Within HSE06@PBE, the V_H⁰ defect in a sheet of Si₃H (32 atoms per supercell) is found to have a conduction band minimum below the vacuum level of 4.0 eV.

The (110) surface plane of Ti₂CuAl (Pmmm, no. 47) (6.9 Å thin film) was studied in r2SCAN, where its computed VBM–CBM gap equals 0.0 eV.

Within PBE, the (100) surface of PdNiGeSi (Pmn21) (7.0 Å film) is found to have a specific surface energy of 1.3 J/m^2.

A freestanding sheet of HfSSe (P2₁/m, no. 11) (thickness 1 layer) was studied in rev-vdW-DF2, where its computed VBM–CBM gap equals 0.9 eV.